Simulation summary

## 22° asymmetric grain boundary (10 -9 -1 7)/(5 -11 6 7) containing O solute atoms in close-packed hexagonal Ru, lowest arrangement found, 3.37 solute atoms per nm²
DFT-PBEsol results
remark: not checked against measurements; a lower structure may exist
segregation energy from its most stable site in bulk Ru (negative if bound) (mean per solute atom): -2.55 eV